We ran HSE06 on rhombohedral NaTlO2 (No. 166) and found that its computed least direct gap is 2.00 eV.
When hexagonal SrZnBiH (No. 186) is calculated with HSE06, the computed least direct gap is 1.02 eV.
When trigonal KPt2ScS6 (No. 162) is calculated with HSE06, the computed least direct gap is 2.49 eV.
We ran HSE06 on Cs2AgAuCl6 (P-1) and found that its computed least direct gap is 2.14 eV.
When orthorhombic CsHgScTe3 (No. 63) is calculated with HSEsol, the computed least direct gap is 1.43 eV, the computed band gap with spin-orbit coupling is 1.16 eV, the density is 6.12 g/cm³ and the energy above competing phases is 0 meV/atom.
When monoclinic La2SeI4 (No. 12) is calculated with HSE06, the computed least direct gap is 2.14 eV.
When rhombohedral RbLuTe2 (No. 166) is calculated with HSE06, the computed least direct gap is 2.95 eV.
When monoclinic SrCuSbOSe2 (No. 11) is calculated with HSE06, the computed least direct gap is 2.06 eV.
When tetragonal ordered Mg0.8Cd0.2S (No. 87) is calculated with HSE06, the computed least direct gap is 3.29 eV.
When tetragonal BaGaAlSe4 (No. 82) is calculated with HSE06, the computed least direct gap is 3.70 eV, the density is 4.32 g/cm³ and the energy above competing phases is 60 meV/atom.
We ran HSE06 on cubic PtI2 (platinum(II) iodide) (No. 229) and found that its computed least direct gap is 0.82 eV.
When orthorhombic CsCdSbSe3 (No. 40) is calculated with HSE06, the computed least direct gap is 2.83 eV.
We ran HSE06 on tetragonal Tl2SrP4O12 (No. 82) and found that its computed least direct gap is 5.96 eV.
When hexagonal Ba2PbCl6 (No. 189) is calculated with HSE06, the computed least direct gap is 5.43 eV.
We ran PBEsol on Na2CdSe2 (Ibam) and found that its computed least direct gap is 1.27 eV.
We ran HSE06 on Li2TiS3 (C2/m) and found that its computed least direct gap is 1.78 eV.
When rhombohedral CsRb2Au3P2 (No. 166) is calculated with HSE06, the computed least direct gap is 1.83 eV and the computed band gap with spin-orbit coupling is 1.70 eV.
We ran r²SCAN+U on monoclinic FeAlO(PO4) (No. 14) and found that its computed least direct gap is 3.30 eV.
We ran r²SCAN+U on cubic Tl2MnPdF6 (No. 225) and found that its computed least direct gap is 1.72 eV.
When orthorhombic Rb2BeF4 (rubidium tetrafluoroberyllate) (No. 62) is calculated with HSE06, the computed least direct gap is 9.34 eV.
We ran HSE06 on FeOCl-type zirconium nitride bromide and found that its computed least direct gap is 2.88 eV.
We ran HSE06 on CaSiF6 (R-3) and found that its computed least direct gap is 10.20 eV.
When orthorhombic LiBe2FeO4 (No. 24) is calculated with r²SCAN+U, the computed least direct gap is 2.89 eV.
When PbCO3 (Cc) is calculated with HSE06, the computed least direct gap is 5.24 eV. Experiment gives PbCO3 (Pnma) a band gap of 4.4 eV.
When tetragonal Ni2GaOF5 (No. 109) is calculated with r²SCAN+U, the computed least direct gap is 3.12 eV.
We ran r²SCAN+rVV10 on trigonal Rb2AgCrCl6 (No. 164) and found that its computed least direct gap is 1.98 eV.
We ran r²SCANh on Fr2TiSi3O9 (P63/m) and found that its computed least direct gap is 4.50 eV, its computed band gap with spin-orbit coupling is 4.49 eV, its density is 5.40 g/cm³ and its energy above competing phases is -22 meV/atom.
We ran PBE0 on magnesite (magnesium carbonate) and found that its computed least direct gap is 8.55 eV, its density is 3.00 g/cm³ and its energy above competing phases is -126 meV/atom. In experiments on it, the density is 3 g/cm³ (magnesite, 288 to 293 K).
We ran HSE06 on TlScS2 (P-3m1) and found that its computed least direct gap is 2.78 eV, its density is 5.51 g/cm³ and its energy above competing phases is 29 meV/atom.
When tetragonal PtThF6 (No. 88) is calculated with HSE06, the computed least direct gap is 4.22 eV.
When tetragonal Ru2SnGe2 (No. 116) is calculated with HSE06, the computed least direct gap is 0.81 eV.
We ran HSE06 on CdAl2SeS3 (P1) and found that its computed least direct gap is 3.68 eV.